DFT results

SOGGA gives NiAs-type PtSn (remark: without LO-TO splitting) a highest optical phonon frequency at Γ of 196 cm^-1. GGA-PBEsol predicts that Sr2Ca2Ru4SiGe3 [I4mm] (+1.6% biaxial strain in the (001) plane) has a volume of 21.5 A^3/atom.